First-principles data

Si interstitial near the SiO2/Si3N4 interface, 2.3 Å into the amorphous Si3N4 from interface 1, bonded to 2 N at charge +2, bonded to 1 N + 3 Si at charge -2
functional: HISS
remark: one site in one model; its rebonding leaves an atom further out short of a bond; not converged with the cell's size; the same calculation in HSE06 missed its lab check
transition level above valence band of amorphous Si3N4 (+2/+1): 1.28 eV